Within r2SCAN, VPd2Pt5 [Pbam] is found to have a V 3d orbital occupancy per atom of 3.7, a DOS-weighted average of E − EF over occupied V 3d states of -2.40 eV, a Pd 4d orbital occupancy per atom of 9.2, a DOS-weighted average of E − EF over occupied Pd 4d states of -3.20 eV, a Pt 5d orbital occupancy per atom of 8.9 and a DOS-weighted average of E − EF over occupied Pt 5d states of -3.43 eV.
tetragonal Ca₂FeAlPO₃ [P4/nmm, tetragonal] was studied in r2SCAN, where its Fe 3d orbital occupancy per atom equals 6.9, its DOS-weighted average of E − EF over occupied Fe 3d states equals -2.75 eV, its Al 3p orbital occupancy per atom equals 0.7, its DOS-weighted average of E − EF over occupied Al 3p states equals -6.09 eV, its P 3p orbital occupancy per atom equals 4.2 and its DOS-weighted average of E − EF over occupied P 3p states equals -3.96 eV.
tetragonal yttrium iron germanide (YFe₂Ge₂) [I4/mmm, tetragonal] was studied in r2SCAN, where its Y 4d orbital occupancy per atom equals 2.2, its DOS-weighted average of E − EF over occupied Y 4d states equals -2.75 eV, its Fe 3d orbital occupancy per atom equals 6.7, its DOS-weighted average of E − EF over occupied Fe 3d states equals -2.76 eV, its Ge 4s orbital occupancy per atom equals 1.4 and its DOS-weighted average of E − EF over occupied Ge 4s states equals -9.42 eV.
orthorhombic nickel rhodium sulfide (NiRh₂S₂) [Ibam, orthorhombic] was studied in r2SCAN, where its Ni 3d orbital occupancy per atom equals 8.8, its DOS-weighted average of E − EF over occupied Ni 3d states equals -2.33 eV, its Rh 4d orbital occupancy per atom equals 8.2, its DOS-weighted average of E − EF over occupied Rh 4d states equals -2.72 eV, its S 3p orbital occupancy per atom equals 4.3 and its DOS-weighted average of E − EF over occupied S 3p states equals -5.91 eV.